First-principles data

Crystal; System; Method; Remark; out-of-plane polar cation–anion displacement δz in cation plane 13 [angstrom]; out-of-plane polar cation–anion displacement δz in cation plane 14 [angstrom]; out-of-plane polar cation–anion displacement δz in cation plane 15 [angstrom]; out-of-plane polar cation–anion displacement δz in cation plane 16 [angstrom]; out-of-plane polar cation–anion displacement δz in cation plane 17 [angstrom]
a shorted capacitor of tetragonal (P4mm) KNbO3 (001) between TiN(001) electrodes; 17 cation planes thick, ending in KO, rock-salt TiN strained to fit the film, started as one domain, polarity named as it started, planes counted from the interface that the polarization points away from; r2SCAN+rVV10; "not checked against measurements; the electrode is strained by up to 6.0%; the film split into two opposed domains, so its polarization and field are only means"; -0.08; -0.15; -0.13; -0.19; -0.38
tetragonal (P4mm) BaTiO3(001) sandwiched between short-circuited Al(001) electrodes; 17 cation planes thick, ending in BaO, fcc Al strained to fit the film, started as one domain, polarity named as it started, planes counted from the interface that the polarization points away from; r2SCAN+rVV10; "not checked against measurements; the film split into two opposed domains, so its polarization and field are only means; an electrode reconstructed"; -0.09; -0.15; -0.16; -0.20; -0.53